First-principles data

| Formula | Symmetry | System | Theory | Result |
|---|---|---|---|---|
| Ni₂PdSi₂ | P4/mbm, No. 127 | - | r2SCAN | density of states within about 0.4 eV of the Fermi level 0.169 states/eV per atom; shear modulus (Hill average) 73.38 GPa; Young's modulus (Hill average) 196.5 GPa; elastic constant C11 328.9 GPa; elastic constant C12 144.2 GPa; elastic constant C13 159.2 GPa |
| AlGa₂Pt₄Sr | R3̄m, No. 166 | Ca atom occupying a Sr lattice site, substituted fraction x = 1/4 | HSE06 | density of states within about 0.4 eV of the Fermi level 0.303 states/eV per atom |